Within PBEsol+SOC, VSnS2Se2 (P2/m, #10) is found to have a calculated band gap of 0.00 eV. A C_{N} center (next to 1 Al) in Ga2AlNAs2 (P3m1, #156) (12.5% C doping) was studied in r2SCAN, where its lattice constant a equals 3.740 Å, its lattice constant c equals 18.58 Å, its mean distance from the doped site to its nearest neighbour equals 1.949 Å and its change in volume per atom equals -0.164 %. Within rev-vdW-DF2, the (11-20) surface plane of ZrNbCGe (P-3m1, #164) (8.1-Å-thick slab) (remark: doubtful: it includes the strain energy of another functional's geometry) is found to have a surface energy of 2.40 J/m2. Ti5Nb (P2/m, #10) was studied in r2SCAN, where its elastic Debye temperature equals 281.4 K. Within PET-OMat-S (machine-learned potential), FeCo5B2 (P21) is found to have a formation energy of -0.19 eV/atom. Ti2CrGa2 (P4/mbm) was studied in AM05, where its magnetic moment equals 0.28 μB/atom. A neutral V_{Sc} center (site 3 of 3) in Sc5SbTe5 (P-1, #2) (33-atom supercell) was studied in r2SCAN, where its density of states within about 0.4 eV of the Fermi level equals 0.322 states/eV per atom. Within r2SCAN, B substituting for Ge (site 10 of 12) in SnGe3 (Cm) (1 in 36) is found to have a lattice constant a of 7.182 Å, a lattice constant b of 4.148 Å, a lattice constant c of 27.34 Å, a mean distance from the doped site to its 4 nearest neighbours of 2.200 Å and a change in volume per atom of -2.010 %. Nb3Ru3GeSi2 (P-62m, #189) was studied in PBEsol, where its bulk modulus equals 243 GPa. A film with its surfaces parallel to the (110) planes of Pd3Te (thickness ~14 Å, Zr replacing the outermost Pd atoms) was studied in PBEsol (remark: doubtful: the cells may differ in a second way, such as a distortion that only some of them made, so their differences needn't come from the stated change), where its work function equals 4.56 eV. Nb substituting for Ti in TiCo4Au (F-43m) (1 in 4) was studied in r2SCAN (remark: doubtful), where its lattice constant a equals 6.737 Å, its mean distance from the doped site to its 16 nearest neighbours equals 2.831 Å and its change in volume per atom equals 0.403 %. Within PBEsol, RhPt2Zn (I4/mmm) is found to have a bulk modulus of 241 GPa. P substituting for Se (site 3 of 3) in Sc6BSe5 (C2/m) (1 in 15) was studied in r2SCAN, where its density of states within about 0.4 eV of the Fermi level equals 0.400 states/eV per atom. Within HSE03, an In_{Al} center in Ca2MgAl3 (R-3m, #166) (1 out of 24) is found to have a density of states within about 0.4 eV of the Fermi level of 0.478 states/eV per atom. A neutral As_{Al} center (site 2 of 3) in In3Ga2Al3As8 (Cm, #8) (48-atom cell, chemical potentials of the pure elements) was studied in r2SCAN+D3(BJ)-ATM, where its formation energy equals 2.47 eV. Within HSE06, SrAu2Cu (R-3m) is found to have a calculated band gap of 0.00 eV.